Calculated properties

VAu2 [Immm, No. 71] by BEEF-vdW (remark: not the ground state; doubtful: it relaxed to a cell whose proportions differ from the given one's by over 8%) -> density of states within about 0.2 eV of the Fermi level 1.136 states/eV per atom, mean Fermi velocity 2.201 10⁵ m/s, spin polarisation near the Fermi level 69.12 %, largest spin moment on one atom 1.927 μB
MnPtNiAl [F-43m, No. 216], at 4 GPa by WC -> density of states within about 0.2 eV of the Fermi level 0.599 states/eV per atom, mean Fermi velocity 4.760 10⁵ m/s, spin polarisation near the Fermi level -29.58 %, largest spin moment on one atom 3.439 μB
UCo4Sn [F-43m, No. 216], +1.5% uniaxial strain along [111], other dimensions held by WC -> density of states within about 0.2 eV of the Fermi level 1.285 states/eV per atom
Fe2Ru4InGa [P4/mmm, No. 123] by MGGAC -> density of states within about 0.2 eV of the Fermi level 0.943 states/eV per atom, spin polarisation near the Fermi level 46.10 %, largest spin moment on one atom 3.264 μB
MoAlO2 [R-3m], at 16 GPa by rSCAN -> density of states within about 0.2 eV of the Fermi level 0.231 states/eV per atom, mean Fermi velocity 7.062 10⁵ m/s
Bi3Se4 [R-3m], at 0.5 GPa by MS-B86bl -> density of states within about 0.2 eV of the Fermi level 0.389 states/eV per atom
BaAl2NbO6 [I-42m, No. 121], at 6 GPa by r²SCAN -> density of states within about 0.2 eV of the Fermi level 0.418 states/eV per atom
bismuth monotelluride (BiTe) [Fm-3m, No. 225], -0.75% biaxial strain in the (001) plane by GGA-PBEsol -> density of states within about 0.2 eV of the Fermi level 0.747 states/eV per atom, mean Fermi velocity 12.31 10⁵ m/s, energy relative to the unstrained cell 1.928 meV/atom, mean in-plane stress, positive in tension -1.146 GPa